We ran PBEsol on ordered Mn<sub>2</sub>FeGe<sub>0.5</sub>Si<sub>0.5</sub> [P-4m2, no. 115] (-3.6% biaxial strain in the (001) plane, other dimensions held) and found that its magnetic moment is 0.5 μB per atom. We ran PBEsol+DMFT on MoReSe<sub>8</sub>VW [Pmm2, no. 25] and found that its largest lasting moment of a d shell in the paramagnet is 0.349 μB, its largest instantaneous moment of a d shell is 1.862 μB and its mass enhancement of the quasiparticles is 1.121.